Computed values

Compound & Space group & System & Method & Remark & Result \\
\hline
(11$\bar{2}$0) trigonal MgCd$_{3}$Se$_{3}$Te surface & No. 156 & 8.7 Å thick layer & DFT-PBEsol & - & calculated minimum direct band gap 1.652 eV \\
(11$\bar{2}$0) trigonal Zr$_{2}$O surface & No. 164 & 6.5 Å thick layer & hybrid DFT (HSE06) & doubtful: it includes the strain energy of another functional's geometry & surface energy σ 1.96 J m-2 \\
monoclinic Cs$_{2}$AsTe$_{3}$ & No. 14 & neutral As vacancy defect, periodic cell with 24 atoms & DD-RSH-CAM & - & calculated HOMO-LUMO gap 1.010 eV; total magnetic moment per cell 1 μ_B; largest on-site spin moment 0.233 μ_B \\
Zn2OSe & I-42d & S substituting for Se, 1 in 8 & PET-OMat-S+D3(BJ) (machine-learned potential) & - & energy of substitution -0.49 eV \\
tetragonal ScHfRhZn & No. 99 & - & PET-OMat-S (machine-learned potential) & - & bulk modulus K 107 GPa \\
tetragonal MnFe$_{2}$Al & No. 139 & Cd substitutional on Mn, on 1 of 8 sublattice sites & N12 & doubtful: it includes the strain energy of another functional's geometry & energy of substitution 2.61 eV \\
1T-vanadium(IV) selenide & No. 164 & - & BEEF-vdW & doubtful: it relaxed to a cell whose proportions differ from the given one's by over 8% & average volume per atom 21.7 Å³ per atom \\
monoclinic UVMoO$_{6}$ & No. 8 & - & DFT-PBEsol & - & largest on-site spin moment 1.662 μ_B \\
HfPd$_{2}$Sn & - & thin film exposing the (110) face, approx. thickness 9 Å, Ti instead of the outermost Hf & DFT (r2SCAN) & - & electron work function 4.36 eV \\
trigonal Ta$_{3}$W$_{4}$Mo$_{2}$ & No. 164 & neutral Mo vacancy defect, 36-atom supercell, referenced to the pure elements & DFT-PBEsol & - & defect formation enthalpy ΔH$_{f}$ 5.17 eV \\
monoclinic Hf$_{4}$Zr$_{2}$C$_{3}$O$_{2}$ & No. 5 & - & DFT (LDA) & - & D(E) averaged from about 0.4 eV below to about 0.4 eV above E$_{F}$ 0.289 states/eV per atom \\
cubic Ra$_{2}$YMoO$_{6}$ & No. 225 & - & HISS & - & D(E) averaged from about 0.2 eV below to about 0.2 eV above E$_{F}$ 0.356 states/eV per atom \\
tetragonal La$_{4}$CuZn & No. 123 & - & vdW-DF3-opt1 & - & D(E) averaged from about 0.2 eV below to about 0.2 eV above E$_{F}$ 1.240 states/eV per atom \\
rhombohedral La$_{2}$CoSi & No. 160 & neutral Si vacancy defect, periodic cell with 28 atoms & HSE03 & - & D(E) averaged from about 0.4 eV below to about 0.4 eV above E$_{F}$ 0.876 states/eV per atom \\
monoclinic Hg$_{2}$Zn$_{2}$STe$_{3}$ & No. 8 & - & SevenNet-l3i5 (machine-learned potential) & - & formation energy -0.31 eV atom⁻¹ \\
(010) monoclinic Bi$_{3}$SbTe$_{6}$ surface & No. 11 & 8.6 Å thick layer & DFT (LDA) & - & VBM depth below vacuum 5.11 eV \\